Computed values

HfSSe/ZrS2 heterobilayer (HfSSe on top, ordered S-Hf-Se from the bottom) under interlayer sliding from AbC AcB to AbC BaC stacking, stacking listed bottom to top, anions in uppercase, layers strained to a common in-plane lattice constant by HSE06-D3(BJ) on r²SCAN+rVV10 geometries (remark: not checked against measurements) → change in the electrostatic potential step (vacuum above minus below) -28.3 mV, switchable 2D polarization (half the magnitude of the change in the vertical dipole per area) 0.125 pC/m